DFT results

transition state of the gas-phase reaction Hf(CH3O)(MeCp)2(CH3) + HOSiH2OSiH2OH → Hf(OSiH2OSiH2OH)(CH3O)(MeCp)2 + CH4, singlet path; path: direct proton transfer from the second OH; second reactant: a molecular model of a pair of neighbouring silanols; surface modeled: silica | ωB97X-D3(BJ) | breaking hafnium–carbon bond distance: 2.54 Å | breaking-bond Hf-C MBO: 0.74 | H-O distance (shorter breaking bond): 1.00 Å | H-O Mayer bond order (shorter breaking bond): 0.84 | H-O distance (longer breaking bond): 1.07 Å | H-O Mayer bond order (longer breaking bond): 0.58
reactant complex of the gas-phase reaction Hf(N(CH3)2)3Cp + cyclo[NHSiH2NHSiH2] → Hf(NHSiH2NHSiH2(cyclo[CHCHCHCHCH]))(N(CH3)2)3, singlet; second reactant: a molecular model of a silazane ring of two Si; surface modeled: silicon nitride | ωB97X-D3(BJ) | r(Hf–C) of the scissile bond: 2.51 Å | Mayer bond order of the reaction's scissile Hf–C bond: 1.75 | r(Si–N) of the scissile bond: 1.85 Å | Mayer bond order of the reaction's scissile Si–N bond: 0.76 | r_Hf–N (bond formed during the reaction): 2.35 Å | Hf-N Mayer bond order (bond formed by the reaction): 0.48